First-principles data

crystal & space group & functional & V/N [A^3/atom] \\
\hline
Au3Zn2Ga2 & C2/m & r2SCAN meta-GGA & 17.2 \\
ScNbCo4 & F-43m & r2SCAN meta-GGA & 13.2 \\
Ba2AgZn3Sb4 & P-4m2 & r2SCAN+rVV10 & 26.2 \\
C2H14F2Fe2N2O10S2 & P-1 & r2SCAN+U+rVV10 & 8.8 \\
ScBeB4 & Pbam & r2SCAN meta-GGA & 8.5 \\
HgGa2TeS3 & P1 & r2SCAN+rVV10 & 24.8 \\
Zr2CrCoIr2Al2 & P-4m2 & r2SCAN meta-GGA & 15.5 \\
YPtSi3 & P2/m & r2SCAN meta-GGA & 17.9 \\
Sc2Pt2GaGe3 & Cm & r2SCAN meta-GGA & 17.4 \\
CuAsO4 & C2/c & r2SCAN meta-GGA & 13.5 \\
Sc3Zn2Si3 & Cmcm & r2SCAN meta-GGA & 16.9 \\
Rb2TiAt6 & Fm-3m & r2SCAN+rVV10 & 43.2 \\
CsZnPuSe3 & Cmcm & r2SCAN+rVV10 & 30.8 \\
Ti5Pd4Zn & Pmmm & r2SCAN meta-GGA & 15.4 \\
Ca3CuON2 & P4/mmm & r2SCAN meta-GGA & 14.9 \\
AlTa6C3S6 & C2/m & r2SCAN meta-GGA & 15.2 \\
Y3Au2Ga3 & Cmcm & r2SCAN meta-GGA & 21.4 \\
CaSc2Pd4Ga & R-3m & r2SCAN meta-GGA & 18.0 \\
Cr3Pd12In & P4/mmm & r2SCAN meta-GGA & 15.1 \\
KNbS6 & Cc & r2SCAN meta-GGA & 24.6 \\
Cs2ZrBi2 & Ibam & r2SCAN+rVV10 & 48.5 \\
K3PmAc2S6 & C2/m & r2SCAN+rVV10 & 29.5 \\
calcium ferrite & Pmmn & r2SCAN+U & 12.2 \\
HfCu & P4mm & r2SCAN meta-GGA & 16.7 \\